| Compound | Symmetry | System | Theory | Mean atomic volume [Å^3/atom] |
|---|---|---|---|---|
| potassium lithium fluoride KLi$_2$F$_3$ | Immm | under biaxial strain of -1.6% in the (010) plane | PET-MAD-S 1.6 (machine-learned potential) | 11.2 |